{"formula": "beta-Si3N4", "case": "C_Si–C_Si, spin state with total moment 1 μB for defect charge +1 and 0 μB for defect charge 0, metastable form of the defect at charge 0", "xc": "HISS", "remark": "the pair isn't bound at some charges; such values missed their lab check", "E_em^vert (e⁻ capture, initial q = +1) [eV]": 3.51, "vertical photoionization energy for electron emission from charge state 0 [eV]": 5.66, "vertical PL energy, valence band hole captured by the defect at q = 0 [eV]": 0.97, "vertical photoionisation energy for hole release from charge state +1 [eV]": 3.11}
{"formula": "corundum (Al2O3)", "case": "Nb_Al center, M_tot = 2 μ_B at q = 0, M_tot = 3 μ_B at q = -1", "xc": "hybrid DFT (HSE06)", "remark": "such energies were too low in their lab check", "E_em^vert (e⁻ capture, initial q = 0) [eV]": 0.85, "vertical photoionization energy for electron emission from charge state -1 [eV]": 3.05, "vertical PL energy, valence band hole captured by the defect at q = -1 [eV]": 5.06, "vertical photoionisation energy for hole release from charge state 0 [eV]": 7.26}
{"formula": "wurtzite AlN", "sg": "P63mc", "case": "Si on Al's site next to a vacancy of N, net spin 0 μB at charge 0 and 1 μB at charge -1", "xc": "hybrid DFT (HSE06)", "remark": "such energies were too low in their lab check", "E_em^vert (e⁻ capture, initial q = 0) [eV]": 0.05, "vertical photoionization energy for electron emission from charge state -1 [eV]": 1.65, "vertical PL energy, valence band hole captured by the defect at q = -1 [eV]": 3.94, "vertical photoionisation energy for hole release from charge state 0 [eV]": 5.54}
{"formula": "MgO", "sg": "#225", "case": "Hg_Mg center, M_tot = 1 μ_B at q = +1, M_tot = 0 μ_B at q = 0", "xc": "DFT (r2SCAN)", "remark": "such energies were too low in their lab check", "E_em^vert (e⁻ capture, initial q = +1) [eV]": 4.22, "vertical photoionisation energy for hole release from charge state +1 [eV]": 1.48}
{"formula": "m-ZrO2", "case": "Se_O center, 4-fold Zr-coordinated O site, mean distance 2.21 Å, total magnetic moment 0 μB for q = +4 and 1 μB for q = +3, metastable configuration for q = +3", "xc": "hybrid DFT (HSE06)", "remark": "it has rearranged away from the named sites; one charge is never the lowest (negative U); such energies were too low in their lab check", "E_em^vert (e⁻ capture, initial q = +4) [eV]": 0.64, "vertical photoionization energy for electron emission from charge state +3 [eV]": 4.61}
{"formula": "A-type La2O3", "case": "C_O center, spin state with total moment 0 μB for defect charge +4 and 1 μB for defect charge +3, metastable form of the defect at charge +3", "xc": "hybrid DFT (HSE06)", "remark": "it has rearranged away from the named sites; one charge is never the lowest (negative U); an unsure charge correction; such energies were too low in their lab check", "E_em^vert (e⁻ capture, initial q = +4) [eV]": 0.58, "vertical photoionization energy for electron emission from charge state +3 [eV]": 3.33}
{"formula": "anatase (TiO2)", "case": "N_O center, spin state with total moment 2 μB for defect charge +3 and 1 μB for defect charge +2, metastable form of the defect at charge +2", "xc": "HISS", "remark": "one charge is never the lowest (negative U); such values missed their lab check", "E_em^vert (e⁻ capture, initial q = +3) [eV]": 0.26, "vertical photoionization energy for electron emission from charge state +2 [eV]": 3.39}
{"formula": "zinc-blende ZnSe", "sg": "#216", "case": "Se_i center, M_tot = 1 μ_B at q = +1, M_tot = 0 μ_B at q = 0", "xc": "DFT (r2SCAN)", "remark": "such energies were too low in their lab check", "E_em^vert (e⁻ capture, initial q = +1) [eV]": 1.40, "vertical photoionisation energy for hole release from charge state +1 [eV]": 0.48}